Calculations on a Ga antisite on the As site complexed with N substituting for As in GaAs (gallium monoarsenide) (lowest-energy structure taken separately for each charge) with DD-r²SCAN yield a transition level above valence band (-1/-2) of 0.81 eV, a pressure coefficient of the transition level's height above the valence band (-1/-2) of 13 meV/GPa and a pressure coefficient of the transition level's depth below the conduction band (-1/-2) of 101 meV/GPa. With r²SCAN with HSE06 band edges, we obtain for Ni substituting for Hf in t-hafnium(IV) oxide (remark: less sure for a partly filled d or f shell; an unsure finite-size correction; the host's gap may be too narrow; this method missed its lab check) a transition level above valence band (+6/+5) of 1.08 eV and a transition level below conduction band (+6/+5) of 5.28 eV. With G₀W₀@r²SCAN + r²SCAN relaxation energies, we obtain for a Ti interstitial defect in bixbyite scandium sesquioxide (remark: a lower state may be missing; less sure for a partly filled d or f shell; a charge may not be stable; the host's gap may be too narrow; a doubtful quasiparticle; not converged with the cell's size; not checked against measurements) a transition level above valence band (-1/-2) of 6.05 eV. Calculations on Li substituting for Zn complexed with N substituting for Se in ZnSe (zinc monoselenide) (lowest-energy structure taken separately for each charge) with HSE06 (remark: the pair may not be bound; not checked against measurements) yield a transition level above valence band (-1/-2) of 1.04 eV, a pressure coefficient of the transition level's height above the valence band (-1/-2) of -41 meV/GPa and a pressure coefficient of the transition level's depth below the conduction band (-1/-2) of 113 meV/GPa. With rev-vdW-DF2, we obtain for substrate-free 1L 2H-WS2 with one Ca adatom (remark: a shallow level, mostly set by the cell's size; depends on the cell's size; such values missed their lab check) a transition level above valence band (+1/0) of 1.30 eV, a transition level below conduction band (+1/0) of 0.57 eV and a transition level relative to the vacuum level (+1/0) of -4.63 eV. With HSE06, we obtain for Tc on Si's site in α-quartz SiO2 (P3221) (net spin 3 μB at charge -2 and 4 μB at charge -3, in a metastable form at charge -2) (remark: an unsure charge correction) a transition level above valence band (-2/-3) of 7.28 eV and a transition level below conduction band (-2/-3) of 0.54 eV. Calculations on Mo substituting for C in Si2CN4 (silicon carbodiimide nitride) (Aea2, no. 41) with r²SCAN with HSE06 band edges (remark: less sure for a partly filled d or f shell; the host's gap may be too narrow) yield a transition level above valence band (+2/+1) of 1.59 eV, a transition level below conduction band (+2/+1) of 4.18 eV, a transition level above valence band (+1/0) of 2.71 eV, a transition level below conduction band (+1/0) of 3.06 eV, a transition level above valence band (0/-1) of 2.99 eV and a transition level below conduction band (0/-1) of 2.78 eV. Calculations on Fe substituting for Al in rhombohedral lanthanum aluminium oxide (lowest-energy structure taken separately for each charge) with r2SCAN (remark: not checked against measurements) yield a transition level above valence band (0/-1) of 3.15 eV. Calculations on Bi substituting for Zr in monoclinic zirconium(IV) oxide (P2_1/c, no. 14) (total magnetization (μB): 0 for q = +1, 1 for q = 0) with r2SCAN (remark: one charge is never the lowest (negative U); this method missed its lab check) yield a transition level above valence band (+1/0) of 1.40 eV and a transition level below conduction band (+1/0) of 2.75 eV. Calculations on B substituting for Ge in hexagonal germanium(IV) oxide (N↑ − N↓ equivalent to 2 μB at q = +1 and 1 μB at q = 0, higher-lying local minimum at q = +1) with HSE06 (remark: the same atoms are lower as another defect) yield a transition level above valence band (+1/0) of 0.31 eV and a transition level below conduction band (+1/0) of 5.27 eV. With DD-RSH-CAM, we obtain for S substituting for O in alpha-gallium sesquioxide (R-3c, no. 167) (remark: the host's gap may be too wide) a transition level above valence band (+4/0) of 2.87 eV and a transition level below conduction band (+4/0) of 3.02 eV. Calculations on C substituting for Al in ordered In0.25Al0.75P (P-43m, no. 215) (alloy with ordered site occupancies) with DD-RSH-CAM (remark: this method missed its lab check) yield a transition level above valence band (+1/0) of 1.66 eV, a transition level below conduction band (+1/0) of 0.89 eV, a transition level above valence band (0/-1) of 1.90 eV and a transition level below conduction band (0/-1) of 0.65 eV. Calculations on a vacant O site complexed with a H interstitial defect in ordered Hf0.5Zr0.5O2 (Pc, no. 7) (O site, 2 Hf + 1 Zr neighbours at a mean 2.11 Å, net moment 1 μB at charge +2 and 0 μB at charge +1, metastable form at charge +1) with DD-r²SCAN (remark: one charge is never the lowest (negative U); the pair isn't bound at some charges) yield a transition level above valence band (+2/+1) of 4.52 eV and a transition level below conduction band (+2/+1) of 1.81 eV. With HSE06 on r²SCAN geometries, we obtain for Rh interstitial in a-Sc2O3 (lowest-energy site per supercell, averaged over supercells) (remark: not checked against measurements; a learned potential made the glass) a transition level above valence band (+3/+2) of 2.16 eV, a transition level above valence band (+2/+1) of 2.68 eV, a transition level above valence band (+1/0) of 3.57 eV and a transition level above valence band (0/-1) of 3.68 eV. With HSE06, we obtain for Si_Mo point defect in suspended monolayer MoSi2N4 (remark: a charge is only barely stable; such values missed their lab check) a transition level above valence band (+1/0) of 0.13 eV, a transition level below conduction band (+1/0) of 2.15 eV and a transition level relative to the vacuum level (+1/0) of -5.66 eV. With r2SCAN, we obtain for Si substituting for B complexed with a vacant B site in cubic boron monoarsenide (lowest-energy structure taken separately for each charge) (remark: not checked against measurements) a transition level above valence band (-1/-2) of 0.96 eV, a pressure coefficient of the transition level's height above the valence band (-1/-2) of 1 meV/GPa and a pressure coefficient of the transition level's depth below the conduction band (-1/-2) of -8 meV/GPa. With r²SCAN+rVV10 with HSE06 band edges, we obtain for N substituting for Se in antimonselite (diantimony triselenide) (Wyckoff 4c, CN = 3 (Sb), d_avg = 2.87 Å) (remark: this method missed its lab check) a transition level above valence band (+1/-1) of 0.33 eV and a transition level below conduction band (+1/-1) of 1.09 eV. Calculations on Zn substituting for Si in 4H-carborundum (at the h site of Si, total magnetic moment 1 μ_B for q = -1 and 0 μ_B for q = -2) with r2SCAN (remark: this method missed its lab check) yield a transition level above valence band (-1/-2) of 0.98 eV and a transition level below conduction band (-1/-2) of 1.62 eV. Calculations on As substituting for Mg in ordered Mg0.5Zn0.5Se (P-4m2, no. 115) (alloy with ordered site occupancies) with HSE06 (remark: the host's gap may be too narrow) yield a transition level above valence band (+2/+1) of 0.45 eV, a transition level below conduction band (+2/+1) of 2.49 eV, a transition level above valence band (+1/0) of 1.99 eV, a transition level below conduction band (+1/0) of 0.95 eV, a transition level above valence band (0/-1) of 2.45 eV and a transition level below conduction band (0/-1) of 0.49 eV. With HSE06, we obtain for Pb substituting for Al in ordered Ga0.25Al0.75P (P-43m, no. 215) (alloy with ordered site occupancies) (remark: spin-orbit coupling matters here, and is left out; a lower state may be missing; this method missed its lab check) a transition level above valence band (+1/0) of 1.88 eV and a transition level below conduction band (+1/0) of 0.42 eV. Calculations on Mo substituting for In in InP (indium monophosphide) (total magnetization (μB): 2 for q = +1, 1 for q = 0) with HISS (remark: this method missed its lab check) yield a transition level above valence band (+1/0) of 1.19 eV and a transition level below conduction band (+1/0) of 0.54 eV. With r2SCAN, we obtain for a Ga antisite on the P site in GaP (gallium monophosphide) (total magnetization (μB): 2 for q = 0, 1 for q = -1) (remark: the spin is unsure; this method missed its lab check) a transition level above valence band (0/-1) of 0.61 eV and a transition level below conduction band (0/-1) of 1.24 eV. Calculations on Ir on Cd's site in Mg3CdTe4 (P-43m) (an ordered alloy) with r²SCAN+rVV10 with HSE06 band edges (remark: spin-orbit coupling matters here, and is left out; less sure for a partly filled d or f shell; the host's gap may be too narrow) yield a transition level above valence band (+1/0) of 0.80 eV, a transition level below conduction band (+1/0) of 1.95 eV, a transition level above valence band (0/-1) of 2.12 eV and a transition level below conduction band (0/-1) of 0.63 eV. Calculations on Hf substituting for Si complexed with a vacant N site in beta-trisilicon tetranitride (P6_3/m, no. 176) (N site type: 3 × Si at mean 1.74 Å, spin polarization 0 μB at q = -1 and 1 μB at q = -2, metastable minimum used for q = -1) with HSE06 yield a transition level above valence band (-1/-2) of 4.57 eV and a transition level below conduction band (-1/-2) of 1.20 eV.